Computed values

r²SCAN gives the TiAl–BeTe(110) interface an energy per unit interface area of 0.46 J/m².

r²SCAN predicts that niobium in titanium has a SFE slope dγ_SF/dc of -14.204 mJ/m² per at.%, a SFE of the pure metal of 349.498 mJ/m² and a solute misfit volume of 1.229 Å³.

r²SCAN with HSE06 band edges gives largely disordered Y3Al on amorphous HfO2 with 4.5 O/nm² between them (remark: a learned potential made the glass; doubtful) a p-type Schottky barrier of 4.608 eV.

r²SCAN predicts that the Er3Si5–Si(110) interface, with Mg segregated at the interface has an energy per unit interface area of 0.49 J/m².

r²SCAN predicts that MnSi3 on amorphous ZrO2 (remark: a learned potential made the glass) has a metal work function after separation from the dielectric of 4.738 eV and an unrelaxed interfacial separation energy per unit area of 1.523 J/m².

r²SCAN+rVV10 predicts that Pm-3m KMgF3(100) on Fm-3m Ba2MgWO6(100) has a separation work of 2.00 J/m², a shortest interatomic distance across the interface of 1.94 Å and an interfacial dipole of 1.08 eV.

r²SCAN+rVV10 with HSE06 band edges gives monolayer HfSSe stacked on monolayer ZrSSe a CBO (top layer relative to the bottom layer) of 0.152 eV.

r²SCAN+rVV10 gives R3m NiS(11-20) on I-43m Li3NbO4(110) (remark: this method failed a lab check: work of separation) a separation work of 0.65 J/m².